Computed values

hexagonal ordered Mo$_{0.5}$W$_{0.5}$Te$_2$ (space group P$\bar{6}$m2) | PBE (remark: doubtful) | reciprocal of the direction-averaged inverse hole effective mass: 0.550 m_0
orthorhombic SiSe$_2$, under biaxial strain of -1.5% in the (001) plane | r2SCAN+D3(BJ) | reciprocal of the direction-averaged inverse hole effective mass: 1.200 m_0 | total energy per atom referenced to zero strain: 1.218 meV/atom | ⟨σ$_∥$⟩ (tension positive): -0.439 GPa
trigonal K$_2$Sn$_2$Si$_2$O$_7$ (space group P$\bar{3}$m1) | PBE | reciprocal of the direction-averaged inverse hole effective mass: 3.247 m_0
tetragonal HgBe$_2$SeTe$_2$ (space group I$\bar{4}$m2) | PBE | reciprocal of the direction-averaged inverse hole effective mass: 0.206 m_0 | shear modulus (VRH average): 27.10 GPa | polycrystalline Young's modulus (Hill): 69.29 GPa | C$_{11}$: 91.35 GPa | C$_{12}$: 22.97 GPa
trigonal Ca$_2$Mg$_4$PBi$_3$ (space group P3m1) | PBEsol | reciprocal of the direction-averaged inverse hole effective mass: 0.141 m_0
monoclinic ordered K$_{0.8}$Na$_{0.2}$Cl (space group C2/m), under biaxial strain of +1% in the (001) plane | PBE | reciprocal of the direction-averaged inverse hole effective mass: 1.914 m_0 | total energy per atom referenced to zero strain: 0.100 meV/atom | ⟨σ$_∥$⟩ (tension positive): 0.334 GPa
defect chalcopyrite HgGa2Se4 (space group I-4), +0.75% uniaxial strain along [001] | LDA | reciprocal of the direction-averaged inverse hole effective mass: 0.199 m_0
orthorhombic Ta$_2$O$_5$ (space group Cmmm) | GLLB-SC | reciprocal of the direction-averaged inverse hole effective mass: 2.583 m_0
BCT-ZnO, under biaxial strain of +2% in the (001) plane | vdW-DF-cx | reciprocal of the direction-averaged inverse hole effective mass: 0.432 m_0 | total energy per atom referenced to zero strain: 4.286 meV/atom | ⟨σ$_∥$⟩ (tension positive): 2.742 GPa [experimental value: unstrained ZnO (wurtzite, P63mc): hole mass 0.59 m_e (single value)]
MgGa2GeN4 (space group Pmm2) | mBJ (remark: doubtful) | reciprocal of the direction-averaged inverse hole effective mass: 1.415 m_0
tetragonal SrSnBr$_4$ (space group P4/nmm) | r2SCAN+rVV10 | reciprocal of the direction-averaged inverse hole effective mass: 1.047 m_0
tetragonal KInTe$_2$ (space group I4/mcm) | PBE | reciprocal of the direction-averaged inverse hole effective mass: 0.652 m_0
cubic SrTiO3 (space group Pm-3m) | vdW-DF (remark: doubtful) | reciprocal of the direction-averaged inverse hole effective mass: 1.221 m_0
TlPO3 (space group P-421c), +1% uniaxial strain along [001], other dimensions held | PBEsol | reciprocal of the direction-averaged inverse hole effective mass: 1.276 m_0 | total energy per atom referenced to zero strain: -0.078 meV/atom | uniaxial stress (tension positive): 0.292 GPa
orthorhombic ordered Sr$_{0.5}$Ca$_{0.5}$ZrO$_3$ (space group Cmmm) | PBE | reciprocal of the direction-averaged inverse hole effective mass: 1.292 m_0
trigonal CdB$_2$I$_8$ (space group P$\bar{3}$m1) | LDA (remark: doubtful) | reciprocal of the direction-averaged inverse hole effective mass: 1.072 m_0
MgNiO2 (space group P-3m1) | PBEsol+U (remark: doubtful) | reciprocal of the direction-averaged inverse hole effective mass: 1.364 m_0
rhombohedral ScInGa$_2$O$_6$ (space group R3), (0001)-plane biaxial strain: +1.5%, cell clamped out of plane | r2SCAN (remark: doubtful) | reciprocal of the direction-averaged inverse hole effective mass: 2.744 m_0
rock-salt AgBr | r2SCAN | reciprocal of the direction-averaged inverse hole effective mass: 0.575 m_0 [experimental value: hole mass 0.79 m_e (single crystal, polaron mass; one of two values from band anisotropy, cyclotron resonance)]
rhombohedral Mg$_6$ZnS$_7$ (space group R$\bar{3}$m), uniaxially strained by +1.5% along [0001], zero transverse strain | PBE | reciprocal of the direction-averaged inverse hole effective mass: 1.015 m_0 | total energy per atom referenced to zero strain: 1.720 meV/atom | uniaxial stress (tension positive): 2.175 GPa
YInAlN3 (space group P3m1), -3% biaxial strain in the (0001) plane, other dimensions held | PBEsol | reciprocal of the direction-averaged inverse hole effective mass: 0.700 m_0 | total energy per atom referenced to zero strain: 34.21 meV/atom | ⟨σ$_∥$⟩ (tension positive): -16.29 GPa
orthorhombic ZnSiO$_3$ (space group Ibam), uniaxially strained by +1.5% along [100], zero transverse strain | r2SCAN | reciprocal of the direction-averaged inverse hole effective mass: 1.558 m_0 | total energy per atom referenced to zero strain: 1.364 meV/atom | uniaxial stress (tension positive): 2.117 GPa
MgCdZn2S4 (space group Cm) | PBE+D3(BJ) | reciprocal of the direction-averaged inverse hole effective mass: 0.472 m_0
trigonal ordered ZnS$_{0.5}$Se$_{0.5}$ (space group P3m1), under biaxial strain of +3% in the (11$\bar{2}$0) plane | PBEsol | reciprocal of the direction-averaged inverse hole effective mass: 0.311 m_0 | total energy per atom referenced to zero strain: 13.76 meV/atom | ⟨σ$_∥$⟩ (tension positive): 3.728 GPa